Simulation summary

* PrZn₃As₃ [No. 194]: r2SCAN shifted to the HSE06 gap long-wavelength refractive index 3.64, electronic part of the relative permittivity (εel) 13.2, real part of the complex refractive index at 589 nm 4.70, double refraction at long wavelengths 0.055, 589 nm birefringence 0.426, direct absorption onset at α = 1 μm⁻¹ 1.57 eV
* K₂RuW₃O₁₂ [No. 166]: r2SCAN shifted to the HSE06 gap long-wavelength refractive index 2.30, electronic part of the relative permittivity (εel) 5.28, real part of the complex refractive index at 589 nm 2.41, double refraction at long wavelengths 0.229, 589 nm birefringence 0.295, direct absorption onset at α = 1 μm⁻¹ 1.72 eV
* LuHPo [No. 187]: r2SCAN shifted to the HSE06 gap long-wavelength refractive index 3.24, electronic part of the relative permittivity (εel) 10.5, real part of the complex refractive index at 589 nm 3.71, double refraction at long wavelengths 0.217, 589 nm birefringence 0.236, direct absorption onset at α = 1 μm⁻¹ 2.26 eV
* C₆H₁₄N₄O₈S₂ [No. 9]: r2SCAN+rVV10 shifted to the HSE06 gap long-wavelength refractive index 1.70, electronic part of the relative permittivity (εel) 2.91, real part of the complex refractive index at 589 nm 1.73, double refraction at long wavelengths 0.179, 589 nm birefringence 0.205, Abbe number (νd) 31
* C₁₀H₁₁FeN₄O₃S [No. 2]: r2SCAN+rVV10 shifted to the HSE06 gap long-wavelength refractive index 1.91, electronic part of the relative permittivity (εel) 3.65, real part of the complex refractive index at 589 nm 2.00, double refraction at long wavelengths 0.443, 589 nm birefringence 0.513, Abbe number (νd) 13
* Ag₂PdSnF₈ [No. 2]: r2SCAN shifted to the HSE06 gap long-wavelength refractive index 1.67, electronic part of the relative permittivity (εel) 2.80, real part of the complex refractive index at 589 nm 1.73, double refraction at long wavelengths 0.214, 589 nm birefringence 0.289, Abbe number (νd) 13
* C₉H₈ClNO₃ [No. 2]: r2SCAN+rVV10 shifted to the HSE06 gap long-wavelength refractive index 1.76, electronic part of the relative permittivity (εel) 3.10, real part of the complex refractive index at 589 nm 1.81, double refraction at long wavelengths 0.396, 589 nm birefringence 0.468, Abbe number (νd) 19
* Sc₂SiO₅ (scandium monosilicate) [No. 141]: r2SCAN shifted to the HSE06 gap long-wavelength refractive index 1.80, electronic part of the relative permittivity (εel) 3.24, real part of the complex refractive index at 589 nm 1.83, double refraction at long wavelengths 0.058, 589 nm birefringence 0.060, Abbe number (νd) 44; vs expt.: Sc2SiO5 (monoclinic C2/c): refractive index 1.86 (single crystal, greatest principal value)
* C₁₄H₁₄CdN₄S₂ [No. 14]: r2SCAN+rVV10 shifted to the HSE06 gap long-wavelength refractive index 1.80, electronic part of the relative permittivity (εel) 3.23, real part of the complex refractive index at 589 nm 1.85, double refraction at long wavelengths 0.291, 589 nm birefringence 0.321, Abbe number (νd) 23
* RbCaVF₆ [No. 74]: r2SCAN+U shifted to the HSE06 gap long-wavelength refractive index 1.46, electronic part of the relative permittivity (εel) 2.14, real part of the complex refractive index at 589 nm 1.47, double refraction at long wavelengths 0.047, 589 nm birefringence 0.050, Abbe number (νd) 77
* Ba₂AuP [No. 160]: r2SCAN+rVV10 shifted to the HSE06 gap long-wavelength refractive index 3.05, electronic part of the relative permittivity (εel) 9.32, real part of the complex refractive index at 589 nm 3.71, double refraction at long wavelengths 0.257, 589 nm birefringence 1.220, direct absorption onset at α = 1 μm⁻¹ 1.33 eV
* SnSi₇N₁₀ [No. 7]: r2SCAN shifted to the HSE06 gap long-wavelength refractive index 2.07, electronic part of the relative permittivity (εel) 4.28, real part of the complex refractive index at 589 nm 2.12, double refraction at long wavelengths 0.054, 589 nm birefringence 0.064, Abbe number (νd) 28
* KMnPuTe3 [P21/m]: r2SCAN+rVV10 shifted to the HSE06 gap long-wavelength refractive index 2.46, electronic part of the relative permittivity (εel) 6.06, real part of the complex refractive index at 589 nm 2.85, double refraction at long wavelengths 0.260, 589 nm birefringence 0.618, direct absorption onset at α = 1 μm⁻¹ 2.03 eV
* BaBSe₃ [No. 14]: r2SCAN+rVV10 shifted to the HSE06 gap long-wavelength refractive index 2.51, electronic part of the relative permittivity (εel) 6.31, real part of the complex refractive index at 589 nm 3.00, double refraction at long wavelengths 0.504, 589 nm birefringence 1.270, direct absorption onset at α = 1 μm⁻¹ 2.23 eV
* Ac₂CdN₂Br₂ [No. 12]: r2SCAN+rVV10 shifted to the HSE06 gap long-wavelength refractive index 2.23, electronic part of the relative permittivity (εel) 4.98, real part of the complex refractive index at 589 nm 2.32, double refraction at long wavelengths 0.051, 589 nm birefringence 0.063, Abbe number (νd) 18
* Na₃WN₃ [No. 9]: r2SCAN shifted to the HSE06 gap long-wavelength refractive index 2.14, electronic part of the relative permittivity (εel) 4.57, real part of the complex refractive index at 589 nm 2.25, double refraction at long wavelengths 0.030, 589 nm birefringence 0.033, Abbe number (νd) 12
* Ba2LaTaO6 [P21/c]: r2SCAN shifted to the HSE06 gap long-wavelength refractive index 2.02, electronic part of the relative permittivity (εel) 4.07, real part of the complex refractive index at 589 nm 2.06, double refraction at long wavelengths 0.018, 589 nm birefringence 0.019, Abbe number (νd) 36
* CsMg₃ZnP₃ [No. 25]: r2SCAN shifted to the HSE06 gap long-wavelength refractive index 2.60, electronic part of the relative permittivity (εel) 6.77, real part of the complex refractive index at 589 nm 2.92, double refraction at long wavelengths 0.076, 589 nm birefringence 0.138, direct absorption onset at α = 1 μm⁻¹ 2.17 eV
* SrNbO₂N (strontium niobium oxynitride) [No. 46]: r2SCAN shifted to the HSE06 gap long-wavelength refractive index 2.38, electronic part of the relative permittivity (εel) 5.68, real part of the complex refractive index at 589 nm 2.51, double refraction at long wavelengths 0.228, 589 nm birefringence 0.306, direct absorption onset at α = 1 μm⁻¹ 3.05 eV
* C₃₀H₃₆Cl₄Mn₂N₆ [No. 2]: r2SCAN+rVV10 shifted to the HSE06 gap long-wavelength refractive index 1.69, electronic part of the relative permittivity (εel) 2.87, real part of the complex refractive index at 589 nm 1.72, double refraction at long wavelengths 0.191, 589 nm birefringence 0.208, Abbe number (νd) 35
* ScB₁₂H₁₂ [No. 15]: r2SCAN shifted to the HSE06 gap long-wavelength refractive index 1.84, electronic part of the relative permittivity (εel) 3.40, real part of the complex refractive index at 589 nm 1.90, double refraction at long wavelengths 0.058, 589 nm birefringence 0.086, direct absorption onset at α = 1 μm⁻¹ 2.40 eV
* Ca₃PbBr₆Cl₂ [No. 12]: r2SCAN shifted to the HSE06 gap with spin–orbit coupling long-wavelength refractive index 1.90, electronic part of the relative permittivity (εel) 3.59, real part of the complex refractive index at 589 nm 1.96, double refraction at long wavelengths 0.042, 589 nm birefringence 0.047, Abbe number (νd) 20
* BaMnP₂O₇ [No. 14]: r2SCAN+U shifted to the HSE06 gap long-wavelength refractive index 1.65, electronic part of the relative permittivity (εel) 2.71, real part of the complex refractive index at 589 nm 1.66, double refraction at long wavelengths 0.019, 589 nm birefringence 0.020, Abbe number (νd) 69
* TlCdHfF₇ [No. 63]: r2SCAN shifted to the HSE06 gap long-wavelength refractive index 1.62, electronic part of the relative permittivity (εel) 2.61, real part of the complex refractive index at 589 nm 1.63, double refraction at long wavelengths 0.008, 589 nm birefringence 0.010, Abbe number (νd) 51